Formula & Case & Theory & Remark & Lowest unoccupied level of the slab (after the step, with any gaseous product gone, relative to vacuum) [eV] \\
\hline
α-cristobalite SiO2(101) with 4.9 single silanols per nm² & reaction O-SnBr3* + H2O → O-SnBr2(OH)* + HBr (co-reactant's ligand exchange; following O-H* + SnBr4 → O-SnBr3* + HBr; the grafted Sn is bonded to one O of the surface), 1.63 nm² cell & HSE06-D3(BJ)//r2SCAN+rVV10 & - & -3.45 \\
Si(100)-(2×1), with one H on each dimer atom & reaction Si-H* + Si(OEt)4 → Si-OEt* + SiH(OEt)3 (ligand's swap with surface hydrogen), 1.18 nm² cell & r2SCAN+rVV10 & its k-points omit Γ, so the gap may be too wide & -3.33 \\